Calculated properties

ωB97M-V//PBE0-D3(BJ) run on gas-phase reaction In(OMe)3 + H2O → In(OH)(OMe)2 + MeOH (remark: not checked against measurements; the saddle lies below the separated products; the reactants first form a complex; the barrier from the reactants' complex may be much higher) finished: one-step barrier height in enthalpy at 298 K with respect to the free reactants = -55.8 kJ mol⁻¹, Δ‡G (one step, 298 K, 1 bar, from separated reactants) = -11 kJ mol⁻¹, Δ‡G (one step, 500 K, 1 bar, from separated reactants) = 20 kJ mol⁻¹, Δ‡G (one step, 700 K, 1 bar, from separated reactants) = 50 kJ mol⁻¹
CCSD(T)//ωB97X-D3(BJ) (ωB97X-V for some structures) run on addition channel of the gas-phase WOCl4 + CH3OH reaction leading to W(CH3O)(OH)Cl4 (remark: not checked against measurements; its basis overbinds saddles with such heavy atoms, so the barrier is probably too low) finished: enthalpy of the singlet transition state relative to the separated reactants at 298 K = 67.1 kJ mol⁻¹
r²SCAN-D4//ωB97X-D3(BJ) run on gas-phase oxidative addition Mo(CH2CHCH2)Cp(CO) + CH3CH2I → Mo(CH2CHCH2)(C2H5)CpI(CO) (remark: the same calculation in ωB97M-V missed its lab check on activation energies; backside and radical paths weren't searched) finished: enthalpy of the singlet transition state relative to the separated reactants at 298 K = 38.1 kJ mol⁻¹
ωB97M-V//PBE0-D3(BJ) run on gas-phase reaction NiI2 + SiH4 → NiHI + SiH3I (remark: not checked against measurements; the saddle lies below the separated products; oxidative addition wasn't searched) finished: one-step barrier height in enthalpy at 298 K with respect to the free reactants = 68.8 kJ mol⁻¹, Δ‡G (one step, 298 K, 1 bar, from separated reactants) = 102 kJ mol⁻¹, Δ‡G (one step, 500 K, 1 bar, from separated reactants) = 125 kJ mol⁻¹, Δ‡G (one step, 700 K, 1 bar, from separated reactants) = 147 kJ mol⁻¹
PBE0-D3(BJ) run on gas-phase reaction CH2CHOH → C2H2 + H2O (remark: the same calculation in ωB97M-V missed its lab check on main-group barriers) finished: ΔH‡ at 298 K for one step = 330.3 kJ mol⁻¹, activation entropy of an individual reaction step at 298 K and 1 bar = 7 J/(mol K)
ωB97M-V//ωB97X-D3(BJ) run on the gas-phase ligand exchange Si(CH3)3(N(CH3)2) + SiH2Cl2 → SiCl(CH3)2(N(CH3)2) + SiH2ClCH3 (remark: not checked against measurements) finished: enthalpy of the singlet transition state relative to the separated reactants at 298 K = 177.1 kJ mol⁻¹
PBE0-D3(BJ) run on gas-phase reaction Mn(iPr-amd)2 + NH3 → Mn(NH2)(iPr-amd) + HiPr-amd, iPr-amd: N,N'-diisopropylacetamidinato (remark: not checked against measurements; the saddle lies below the separated products; the reactants first form a complex; the barrier from the reactants' complex may be much higher) finished: one-step barrier height in enthalpy at 298 K with respect to the free reactants = -20.5 kJ mol⁻¹, entropy of the transition state relative to the separated reactants at 298 K and 1 bar, single step = -172 J/(mol K)
r²SCAN-D4//PBE0-D3(BJ) run on gas-phase reaction Ru(EtCp)(dmpd) + H2 → Ru(EtCp)H + Hdmpd, dmpd: 2,4-dimethylpentadienyl (remark: not checked against measurements; the saddle lies below the separated products; oxidative addition wasn't searched) finished: one-step barrier height in enthalpy at 298 K with respect to the free reactants = 163.8 kJ mol⁻¹
r²SCAN-D4//ωB97X-D3(BJ) run on the gas-phase oxidative addition RhCl(PF3)2 + CH4 → RhH(CH3)Cl(PF3)2 (remark: the same calculation in ωB97M-V missed its lab check on activation energies; part of the path wasn't followed, so the barrier may be higher) finished: enthalpy of the singlet transition state relative to the separated reactants at 298 K = 53.2 kJ mol⁻¹
ωB97M-V//PBE0-D3(BJ) run on gas-phase reaction SiMe3(OMe) + NH3 → SiMe2(NH2)(OMe) + CH4 (remark: not checked against measurements; the barrier from the reactants' complex may be much higher) finished: one-step barrier height in enthalpy at 298 K with respect to the free reactants = 195.7 kJ mol⁻¹, Δ‡G (one step, 298 K, 1 bar, from separated reactants) = 242 kJ mol⁻¹, Δ‡G (one step, 500 K, 1 bar, from separated reactants) = 274 kJ mol⁻¹, Δ‡G (one step, 700 K, 1 bar, from separated reactants) = 305 kJ mol⁻¹
CCSD(T)//PBE0-D3(BJ) run on gas-phase reaction RhCp(chd) + H2 → RhH(chd) + CpH, chd: 1,3-cyclohexadiene (remark: not checked against measurements; the saddle lies below the separated products; oxidative addition wasn't searched) finished: one-step barrier height in enthalpy at 298 K with respect to the free reactants = 179.1 kJ mol⁻¹
PW6B95-D3(BJ)//ωB97X-D3(BJ) run on homogeneous gas-phase addition reaction Ir(acac)(1,5-COD) + Si2H6 → Ir(SiH3)2(acac)(1,5-COD), acac: acetylacetonate, cod: 1,5-cyclooctadiene (remark: the same calculation in ωB97M-V missed its lab check on activation energies) finished: enthalpy of the singlet transition state relative to the separated reactants at 298 K = 30.3 kJ mol⁻¹
ωB97M(2)//PBE0-D3(BJ) run on gas-phase reaction SiHBr3 → SiBr2 + HBr (remark: the same calculation in ωB97M-V missed its lab check on main-group barriers) finished: ΔH‡ at 298 K for one step = 264.4 kJ mol⁻¹
ωB97M(2)//PBE0-D3(BJ) run on gas-phase reaction Al(C2H5)F2 → AlHF2 + C2H4 (remark: the same calculation in ωB97M-V missed its lab check on main-group barriers) finished: ΔH‡ at 298 K for one step = 171.3 kJ mol⁻¹
ωB97M-V//PBE0-D3(BJ) run on gas-phase reaction V(OMe)4 + H2O → V(OH)(OMe)3 + MeOH (remark: not checked against measurements; the barrier from the reactants' complex may be much higher) finished: one-step barrier height in enthalpy at 298 K with respect to the free reactants = 17.6 kJ mol⁻¹, Δ‡G (one step, 298 K, 1 bar, from separated reactants) = 67 kJ mol⁻¹, Δ‡G (one step, 500 K, 1 bar, from separated reactants) = 98 kJ mol⁻¹, Δ‡G (one step, 700 K, 1 bar, from separated reactants) = 128 kJ mol⁻¹
CCSD(T)//PBE0-D3(BJ) run on gas-phase reaction SiH3(NHtBu) → SiH3(NH2) + Me2C=CH2 (remark: not checked against measurements) finished: enthalpy of activation, ΔH‡, at T = 298 K for one step = 298.6 kJ mol⁻¹